An O atom (bonded to 1 In, 1 Ga and 1 Zn; 2.32 Å from the defect) at an O vacancy holding two H (charge 0; as two H on metals; the missing O was bonded to 2 Ga and 1 Zn; nearest metals Zn at 1.8 Å, Ga at 2.0 Å, Ga at 2.2 Å, In at 3.6 Å and Zn at 3.7 Å) in amorphous InGaZnO4 (cooled at 270 K/ps) was studied in LAK on r2SCAN geometries (remark: such values missed their lab check; a learned potential made the glass; includes a lasting rearrangement of the glass), where its oxygen-17 quadrupolar coupling C_Q equals -5.19 MHz. An O atom (bonded to 1 In and 2 Ga at 1.86 to 2.15 Å) in amorphous In-Ga-Zn-O (In:Ga:Zn = 3:1:1) (no defects, quench #1) was studied in DFT (r2SCAN) (remark: such values missed their lab check; a learned potential made the glass), where its oxygen-17 quadrupolar coupling C_Q equals 6.03 MHz and its η (EFG) equals 0.53. Within r2SCAN with semicore states, an O atom (bonded to 3 In and 1 Zn at 1.94 to 2.32 Å) in amorphous In-Ga-Zn oxide (In:Ga:Zn = 2:1:3) (defect-free, quenched sample 1) (remark: such values missed their lab check; a learned potential made the glass; the sign means little, as η is near 1) is found to have an oxygen-17 quadrupolar coupling C_Q of 2.14 MHz. Within LAK on r2SCAN geometries, an O atom (bonded to 1 In, 1 Ga and 1 Zn; 2.74 Å from the defect) at interstitial H (charge +1; as a hydroxyl; nearest metals Zn at 2.5 Å, Ga at 2.5 Å, In at 2.6 Å, Ga at 2.7 Å and In at 2.8 Å) in amorphous In-Ga-Zn-O (In:Ga:Zn = 2:1:1) (remark: such values missed their lab check; a learned potential made the glass; the sign means little, as η is near 1) is found to have an oxygen-17 quadrupolar coupling C_Q of 2.41 MHz.